Crystal & Symmetry & Case & Functional & Result & experiment \\
\hline
Cs2KBiCl6 & Fm-3m & - & r2SCAN+rVV10 & density 3.43 g/cm³; energy above competing phases 24 meV/atom; cohesive energy 3.23 eV/atom & - \\
Cu2Mn3O8 & R3m & - & r2SCAN+U & formation energy -1.5 eV/atom & - \\
YBi2O4Br & P4/mmm & - & r2SCAN+rVV10 & density 7.90 g/cm³; energy above competing phases -83 meV/atom; cohesive energy 5.02 eV/atom & - \\
TiMn6Ir6 & Cmmm & - & DFT (r2SCAN) & volume 14 Å³/atom & - \\
KBaAg4 & P6/mmm & - & DFT (r2SCAN) & shear modulus 13 GPa; Young's modulus 33 GPa & - \\
Cs2Hg3Te4 & P42/mbc & - & r2SCAN+rVV10 & magnetic moment 0.0 μB/atom & - \\
PbThO3 & Pm-3m & start: r²SCAN & G0W0 from r2SCAN & least direct gap by G0W0 from r2SCAN 1.91 eV; excess of the least direct gap over the band gap by G0W0 from r2SCAN 0.00 eV & - \\
LiBaVS4 & I-4 & - & DFT (PBE) & density 2.92 g/cm³; energy above competing phases -7 meV/atom; cohesive energy 4.33 eV/atom & - \\
AgYTe2 & P3m1 & - & hybrid DFT (HSE06) & theoretical band gap 1.8 eV & - \\
Gd2Ni & I4/mcm & - & DFT (r2SCAN) & magnetic moment 5.2 μB/atom & - \\
RbGaH2 & Pnma & - & an optimally tuned hybrid (PBE-based, with a spin-orbit correction) & theoretical excess of the least direct gap over the band gap, by the optimally tuned hybrid 0.10 eV & - \\
Tl2PbCdSe4 & I-42m & - & r2SCAN+rVV10 & magnetic moment 0.0 μB/atom & - \\
UIrGe & Pnma & - & DFT (PBEsol) & PBEsol gap of the bands other than f, at the valence in the Hubbard-I limit 0.0 eV & - \\
Sc2Pt5In4 & P3m1 & - & PBEsol, quasi-harmonic to first order & mean linear thermal expansion at 300 K by PBEsol 13.7 10⁻⁶/K; mean linear thermal expansion from 300 to 1000 K by PBEsol 14.1 10⁻⁶/K; mean Grüneisen parameter at 300 K by PBEsol 2.60 & - \\
alpha-PbO2 & Pbcn & - & DFT (r2SCAN) & bulk modulus 125 GPa & bulk modulus 141 GPa (II) \\
PtBi2 (platinum dibismuthide) & I4/mmm & - & DFT (PBE) & density 13.17 g/cm³; energy above competing phases 129 meV/atom; cohesive energy 3.65 eV/atom; states at Fermi level 0.50 per eV per atom & PtBi2 (pyrite, Pa-3): density 13.526 g/cm³ (298 K) \\
LiMn3Cr2O8 & Cm & - & r2SCAN+U & volume 10 Å³/atom & - \\
LaPtSb & P63/mmc & - & DFT (r2SCAN) & density 9.85 g/cm³; energy above competing phases -93 meV/atom; states at Fermi level 0.26 per eV per atom & - \\
LuRu2B2 & Fddd & - & DFT (r2SCAN) & magnetic moment 0.0 μB/atom & - \\
Pb3FeAs8O24 & P-31m & - & r2SCAN+U+rVV10 & density 6.37 g/cm³; energy above competing phases 36 meV/atom & - \\
ScFeH3 & Cmcm & - & DFT (r2SCAN) & density 4.38 g/cm³; energy above competing phases 103 meV/atom; cohesive energy 3.52 eV/atom; states at Fermi level 0.07 per eV per atom & - \\
KVF4 & Cmcm & - & r2SCAN+U & density 3.01 g/cm³ & - \\
Cs4Mn5Fe3As8 & C222 & - & DFT (r2SCAN) & density 5.07 g/cm³; energy above competing phases -3 meV/atom; cohesive energy 3.35 eV/atom; states at Fermi level 0.46 per eV per atom & - \\
TiBH & R-3m & - & DFT (r2SCAN) & magnetic moment 0.0 μB/atom & - \\